[vdW-DF] cubic barium difluoride (#225), -1.2% uniaxial strain parallel to [001]: E_strained − E_unstrained = 0.726 meV atom⁻¹, axial stress under uniaxial loading (tensile positive) = -0.947 GPa
[PBE+D3(BJ)] tetragonal ordered ZnS0.5Se0.5 (#115), +1.5% biaxial strain parallel to (001): E_strained − E_unstrained = 2.150 meV atom⁻¹, average in-plane normal stress (+ tensile, − compressive) = 1.155 GPa
[PET-OMAD-S (machine-learned potential)] zinc-blende ZnS (F-43m), -2.4% uniaxial strain along [111]: E_strained − E_unstrained = 4.068 meV atom⁻¹, axial stress under uniaxial loading (tensile positive) = -2.816 GPa
[MEAM (force field)] wurtzite AlN (P63mc), +4.5% biaxial strain in the (0001) plane, other dimensions held: E_strained − E_unstrained = 61.05 meV atom⁻¹, average in-plane normal stress (+ tensile, − compressive) = 18.48 GPa
[PET-OMat-S (machine-learned potential)] zinc-blende AlP (F-43m), +0.5% biaxial strain in the (001) plane: E_strained − E_unstrained = 0.392 meV atom⁻¹, average in-plane normal stress (+ tensile, − compressive) = 0.614 GPa
[PBEsol] NaZnAs (P4/nmm), -1.5% biaxial strain in the (001) plane: E_strained − E_unstrained = 3.382 meV atom⁻¹, average in-plane normal stress (+ tensile, − compressive) = -1.670 GPa
[Tersoff (force field)] 3C-SiC (F-43m), +0.5% biaxial strain in the (001) plane: E_strained − E_unstrained = 0.673 meV atom⁻¹, average in-plane normal stress (+ tensile, − compressive) = 2.072 GPa
[rev-vdW-DF2] zinc-blende InP (F-43m), +3% uniaxial strain along [001], other dimensions held: E_strained − E_unstrained = 6.284 meV atom⁻¹, axial stress under uniaxial loading (tensile positive) = 2.507 GPa